Compound  Symmetry  System  Theory  Remark  Result
ferroelectric orthorhombic hafnium(IV) oxide  -  complex formed by a substitutional Mg impurity at the Hf site and a substitutional Mg impurity at the Hf site, charge -1, spin 1/2, about C1 symmetry, nucleus: Hf with 7 O at 2.04 to 2.50 Å, 3.25 Å from the atom with the most spin  HSE  this charge is never the stable one; the electron may be partly the host's own; the isotropic part lacks core polarization  principal ¹⁷⁷Hf hyperfine value (smallest in size) -1.66 MHz; principal ¹⁷⁷Hf hyperfine value (middle in size) -1.86 MHz; principal ¹⁷⁷Hf hyperfine value (largest in size) 4.75 MHz
alpha-aluminum(III) oxide  R3̄c  substitutional Rh impurity at the Al site, charge +1, spin 1/2, about C1 symmetry, nucleus: O with 3 Al at 1.86 to 2.01 Å and 1 Rh at 1.95 Å, 1.95 Å from the atom with the most spin  HSE  -  isotropic ¹⁷O hyperfine coupling a -6.72 MHz; axial ¹⁷O hyperfine coupling b (A∥ = a + 2b) -11.0 MHz; quadrupole coupling eQVzz/h of ¹⁷O -4.95 MHz; field-gradient asymmetry η 0.39; net spin on the atom (in its Voronoi cell) 0.055 electrons; net s spin on the atom (in its PAW sphere) 0.001 electrons
H-covered 2×2 GaP(001) surface  -  reaction Ga(CH3)3(g) + H* → Ga(CH3)2* + CH4(g) (exchange with a surface group; the molecule's C atom bonds to the surface group's H atom, and the rest of the molecule stays on the surface) at a surface P atom, 1 H/dimer, cell area 1.18 nm²  rev-vdW-DF2//r2SCAN+rVV10  not checked against measurements  activation barrier (from the adsorbed state) 0.88 eV; transition-state energy (relative to the separated reactants) 0.11 eV; overall barrier (largest rise from any state to a later one, desorption included) 0.88 eV
oxygen interstitial near the heterointerface of an amorphous HfO₂ film on amorphous InGaZn₄O₇  -  1.6 Å into amorphous HfO₂ from interface 2, bonded to 1 O at charge +2 and to 1 Hf + 1 In + 2 Zn at charge -2  HSE  one site in one model; its depth differs with its charge; this method missed its lab check  effective correlation energy U (charge +1) 1.00 eV
clean Ir(111)  -  ordered monolayer of the phosphonic acid C12H27O3P (R-PO(OH)2 → RPO3* + H2, R = dodecyl), packing density 3.93 molecules/nm², 1 per supercell  BEEF-vdW on rev-vdW-DF2 geometries  not checked against measurements  work function of the uncoated surface 5.71 eV
ordered Hf₀.₅Zr₀.₅O₂  Pc  complex formed by a substitutional Mg impurity at the Hf site and H in an interstitial position, total magnetization (μB): 1 for q = 0, 0 for q = -1, metastable minimum for q = -1  HSE  one charge is never the lowest (negative U)  transition level above valence band (0/-1) 0.96 eV; transition level below conduction band (0/-1) 4.65 eV
ordered In₀.₅Al₀.₅P  P4̄m2  substitutional Re impurity at the Al site  r²SCAN  -  distance from the Re atom to its nearest neighbour, P (charge -1) 2.31 Å; displacement of the Re atom from the lattice site (charge -1) 0.09 Å
freestanding ZrO₂ membrane with (011) faces and 8 cation layers, derived from the centrosymmetric Pbcn polymorph  -  indexed with a = 5.0 Å, b = 5.6 Å, c = 5.2 Å, no adsorbates  r2SCAN+rVV10  the same calculation in HSE06 missed its lab check; the Pbcn crystal isn't quite a minimum; it may have no barrier to the lower form; only metastable; the k-mesh can miss a band edge  ionisation energy (from the bulk band edge, mean of both faces) 6.38 eV
amorphous GaZnO_x (Ga/Zn = 5/1)  -  Zn atom (bonded to 4 O; 3.81 Å from the defect) at an O vacancy with one H 2.2 Å away (charge -1; as H on metal; the missing O was bonded to 2 Ga and 1 Zn; the metals nearest to the vacant site are Ga at 1.6 Å, Ga at 1.7 Å, Zn at 2.4 Å, Ga at 3.0 Å and Ga at 3.1 Å)  HSE06 on r2SCAN geometries  such values missed their lab check; a learned potential made the glass; metals trap two of the electrons  quadrupole coupling C_Q of ⁶⁷Zn 33.1 MHz
outward hopping of atomic B at the Nb(110) facet  -  1.6 × 10¹⁴ B atoms/cm², migration from the most favorable site 2.15–4.3 Å deep to the most favorable one no deeper than 2.15 Å  r2SCAN+rVV10 + harmonic transition-state theory on rescaled rev-vdW-DF2 geometries and vibrations  not checked against measurements  log10 of the rate constant in s⁻¹ (200 °C) 0.6; log10 of the rate constant in s⁻¹ (300 °C) 2.8; log10 of the rate constant in s⁻¹ (400 °C) 4.3
TiN(111)–Hf₀.₅Zr₀.₅O₂–TiN(111) sandwich structure with Hf₀.₅Zr₀.₅O₂ in the orthorhombic phase  -  O atom (bonded to 1 Zr at 2.02 Å and 3 Ti at 2.07 to 2.12 Å; 2.9 Å from the defect's centre; 1.1 Å outside the electrode's outer plane that the polarization points towards) at Cl on O's site (1.6 Å into the orthorhombic Hf0.5Zr0.5O2 from the electrode's outer plane that the polarization points towards) in a stack  PBEsol ΔSCF on r2SCAN geometries  atoms' shifts narrowly missed their lab check; one small model of the interface; includes a wider rearrangement of the stack; atoms move off their sites; the stack's own moments are left out  core-level O 1s binding-energy shift (relative to the same atom without the defect) 0.25 eV; initial-state part of the O 1s shift (relative to the same atom without the defect) 0.13 eV; final-state (screening) part of the O 1s shift (relative to the same atom without the defect) 0.12 eV
saddle point for the gas-phase GaF₃ + PH₃ → Ga(PH₂)F₂ + HF protonolysis reaction  -  on the singlet potential energy surface  ωB97X-D3(BJ)  -  H-F distance (forming bond) 1.22 Å; H-F Mayer bond order (forming bond) 0.38
polar orthorhombic (Pca21) Hf0.75Zr0.25O2 with Y on 12.5% of the cation sites and compensating vacancies on 3.12% of the O sites  -  stress-free, one quasi-random Hf21Zr7Y4O62 cell, single domain, axis 1 the long one and 3 along the polarization as counted from fluorite  GGA-PBEsol  not checked against measurements  piezoelectric constant e33 -0.62 C/m²; piezoelectric constant e31 0.07 C/m²; piezoelectric constant e32 -0.98 C/m²; piezoelectric constant e15 0.24 C/m²; piezoelectric constant e24 0.73 C/m²
Pd₂Si (dipalladium silicide)  P6̄2m  C at a vacancy trap on the Si sublattice, most stable of the inequivalent Si sites, C next to 6 Pd, Si vacancy formation counted, C source CH₄ → H₂, removed Si referenced to pure Si  r2SCAN+rVV10 on rescaled r2SCAN geometries  not checked against measurements  solution energy (without zero-point energy) 5.52 eV; solution energy (with zero-point energy from r2SCAN) 4.91 eV
dissociation of adsorbed SiH₂Cl₂ into adsorbed SiHCl₂ and H on the O-covered, Si-terminated Mo₃Si(110) surface (17.0 O nm⁻²)  -  supercell area of 1.35 nm²  RPBE//rev-vdW-DF2  the surface itself rearranges; the layer rearranges into a lower form than its reference; it may split as it lands; the layer has a lower arrangement that the search missed; the barrier may be too high, as the path starts above the reactants' lowest state; counts from the reactant's rearranged layer; the top may be too high, as its layer is in a higher form than the reactant's; the search may have missed a lower arrangement of the layer; may include a further rebuilding of the surface; the reactant is unbound in this method, so this means little  activation barrier from the adsorbed reactant 7.30 eV
monoclinic (P21/c) HfO2 with Al on 12.5% of the cation sites and Mo on 6.25% of the cation sites  -  stress-free, one quasi-random Hf26Al4Mo2O64 cell  r2SCAN+rVV10  -  mean Bader charge of Al 2.59 e; mean Bader charge of Hf 2.72 e; mean Bader charge of Mo 2.84 e; mean Bader charge of O -1.36 e
amorphous Ga-Zn oxide (Ga:Zn = 1:5)  -  O atom (bonded to 4 Zn; 2.61 Å from the defect) at interstitial H (charge -1; as H on metal; nearest metals Zn at 1.6 Å, Zn at 1.8 Å, Zn at 3.1 Å, Zn at 3.2 Å and Ga at 3.3 Å)  r²SCAN  such values missed their lab check; a learned potential made the glass; usually not the lowest form at this charge  quadrupole coupling C_Q of ¹⁷O -1.92 MHz; field-gradient asymmetry η 0.39
a shorted capacitor of wurtzite Al0.86Sc0.14N (0001) between N-ended WN(0001) electrodes  -  8 cation planes thick, ordered alloy with zigzag chains of the rarer cation, NiAs-type WN strained to fit the film, abrupt single-domain model, at the interface that the polarization points toward  r2SCAN+rVV10  not checked against measurements; an electrode reconstructed  distance from the film's outermost cations to the electrode's first plane 1.85 Å; buckling of the electrode's first plane 0.11 Å; Bader charge of the nearer half of the electrode -6.82 e/nm²; mean Bader charge of the film's outermost N -2.27 e; greatest height of the film's N beyond its outermost cations -0.54 Å
H-Si(110) surface with each top Si atom singly terminated  -  etch step (*Si)SiF3 + HCl(g) → *SiH + SiClF3(g) (HCl breaking the last Si-Si back bond; once the site has reacted with 2 HF), cell area 1.25 nm²  r2SCAN+rVV10  -  change in the cell's outward dipole (at the transition state, from the surface before the step) -0.20 e Å; Hirshfeld charge of the reacting Cl atom (at the transition state) 0.02 e; Hirshfeld charge of the reacting H atom (at the transition state) 0.00 e
Ti diffusion along the Σ13 symmetric tilt grain boundary of bcc Mo with boundary plane (431) and tilt axis [1̄11]  -  -  GGA-PBEsol  the same calculation in r2SCAN missed its lab check  migration barrier of the pair of substitutional Ti and a vacancy on Mo sites (along [-111]) 1.40 eV; migration barrier of the pair of substitutional Ti and a vacancy on Mo sites (along [2-57]) 1.47 eV; migration barrier of the Ti interstitial or interstitialcy (along [-111]) 1.01 eV; migration barrier of the Ti interstitial or interstitialcy (along [2-57]) 1.22 eV
antipolar orthorhombic (Pbca) Hf0.5Zr0.5O2 with Mg on 3.12% of the cation sites and W on 3.12% of the cation sites  -  stress-free, one quasi-random Hf15Zr15MgWO64 cell  GGA-PBEsol  not checked against measurements  energy relative to the polar Pca21 phase -13.7 meV per formula unit
amorphous Si3N4 with 4.3 NH2 and 4.3 NH per nm²  -  etch step (*N)3SiF + HF(g) → (*N)2SiF2 + *NH (HF breaking the Si-N back bond, with a neighbouring group of the surface as the proton's relay), at the Si that starts bonded to F at 1.60, N at 1.73, N at 1.76 and N at 1.78 Å, whose 1.78 Å bond breaks, 1.16 nm² cell  RPBE//r2SCAN+rVV10  not checked against measurements; one patch of a glass that a learned potential made; one site of one small amorphous model; the surface is metastable, as it has a lower form  adsorption energy before reaction (negative if bound) -0.48 eV
NH₂ on GaN(0001) covered by Cl at three-quarters of a monolayer, counted per top Ga atom  -  adsorbed without dissociation, 0.95/nm²  r2SCAN+rVV10  not checked against measurements; distant slab atoms move, so it may depend on the cell's size; the slab has an unscreened polarization field  adsorption energy (negative if bound) -1.61 eV
As dangling bond (backed by one Al, one Ga and one In) with added O near the interface of Al₂O₃ on As-terminated In₀.₅Ga₀.₅As(001)  -  bottom As-terminated (001) In₀.₅Ga₀.₅As/Al₂O₃ interface #2, site 0.8 Å into In₀.₅Ga₀.₅As  HSE  one site in one model; the passivant also bonds to other atoms  net spin moment (charge state +1) 0.00 μB; length of the O atom's shortest bond, to Al (charge state +1) 1.711 Å; intrinsic atomic orbital (IAO) charge of the O atom (charge state +1) -0.84 e
AlOF in amorphous form  -  ligand transfer F* + AlH(CH3)2 → H* + AlF(CH3)2, which hands H to a top Al atom (originally bonded to 4 F and 2 O), 1.39 nm² supercell  ωB97M-V//r2SCAN+rVV10  not checked against measurements; one site of one small amorphous model; the ligand ends on another atom; the starting site has a lower form  reaction energy (from the most strongly bound state found to the separated products) 2.27 eV
the gas-phase abstraction SiH(CH3)3 + Br → Si(CH3)3 + HBr  -  -  collision-limit rate theory on ωB97M-V//ωB97X-D3(BJ)  no saddle was found, and the real rate may be far lower  log10 of an upper bound on the reaction probability per collision (100 °C, high-pressure limit) -4.3; log10 of an upper bound on the reaction probability per collision (200 °C, high-pressure limit) -3.1; log10 of an upper bound on the reaction probability per collision (300 °C, high-pressure limit) -2.3; log10 of an upper bound on the reaction probability per collision (400 °C, high-pressure limit) -1.7
HfAl₃  I4/mmm  free-standing [100] NW (diameter 0.81 nm), D0₂₂ structure, 12 atoms per repeat, Al₉Hf₃  RPBE on rescaled r2SCAN geometries  functionals differ widely on its moments  largest atomic magnetic moment 0.00 μB
substitutional Pd at the Ni site 2.1 Å below the Al/Ni-terminated NiAl(110) surface  -  -  rev-vdW-DF2  this method missed its lab check on pure metals  substitution energy (Pd taken from solid Pd, Ni returned to ferromagnetic solid Ni) -0.27 eV; segregation energy (from the like site 4.2 Å deep, negative if this site is favored) -0.09 eV
NbN  Fm-3m  under a constant hydrostatic pressure of 4 GPa, in tension along [100], other stresses relaxed, stress and strain counted from the hydrostatic state  r²SCAN  in r2SCAN the structure is unstable, or nearly so, even before it's strained  transverse strain (perpendicular to the load and to [010], at 15% tensile strain) -2.4 %; transverse strain (perpendicular to the load and to [010], at 17.5% tensile strain) -2.8 %
amorphous InZnO_x (In/Zn = 2/1)  -  O atom (neighbours Zn at 2.05 Å (which has 5 O), In at 2.07 Å (5 O), In at 2.20 Å (5 O), In at 2.38 Å (6 O); 3.78 Å from the defect) at an O vacancy (charge 0; the missing O was bonded to 3 In and 1 Zn; nearest metals Zn at 1.8 Å, In at 1.8 Å, In at 2.5 Å, In at 2.7 Å and Zn at 3.8 Å)  r²SCAN  not checked against measurements; a learned potential made the glass; with the core hole its sign may differ  initial-state O 1s binding-energy shift (relative to its element's mean in the defect-free film) 0.24 eV; initial-state O 1s binding-energy shift (relative to the same atom without the defect) -0.48 eV
amorphous Ga-Zn oxide (Ga:Zn = 2:1)  -  Zn atom (bonded to 4 O; 3.78 Å from the defect) at interstitial H (charge -1; as H on metal; nearest metals Ga at 1.6 Å, Ga at 3.3 Å, Ga at 3.4 Å, Ga at 3.5 Å and Ga at 3.5 Å)  r²SCAN  such values missed their lab check; a learned potential made the glass; usually not the lowest form at this charge  quadrupole coupling C_Q of ⁶⁷Zn 31.1 MHz; field-gradient asymmetry η 0.43
ordered Ga₀.₇₅Al₀.₂₅P  P4̄3m  Ni in an interstitial position, alloy with an ordered atomic arrangement  DD-RSH-CAM  this charge state isn't settled  distance from the Ni atom to its nearest neighbour, P (charge +2) 2.35 Å; distance from the Ni atom to its nearest neighbour, P (charge +1) 2.40 Å; distance from the Ni atom to its nearest neighbour, P (charge -1) 2.40 Å